Computed values

Crystal  System  Functional  Remark  Isotropic hyperfine parameter a for ²⁷Al [MHz]  ²⁷Al anisotropic hyperfine constant b (A∥ = a + 2b) [MHz]
w-aluminium nitride  Zr–vacancy defect pair (Zr_Al–V_Al), charge +1, spin 3/2, about Cs symmetry, nucleus: Al with 4 N at 1.87 to 1.88 Å, 1.87 Å from the atom with the most spin, mean of 2 alike  r2SCAN on HSE06 geometries  the ground state is unsure; the isotropic part lacks core polarization  -9.90  0.31
corundum (aluminium oxide)  Al-site Co, charge -1, spin 3/2, about C3 symmetry, nucleus: Al with 6 O at 1.83 to 2.02 Å, 2.78 Å from the atom with the most spin, mean of 3 alike  PBEsol on HSE06 geometries  the isotropic part lacks core polarization  -0.19  0.83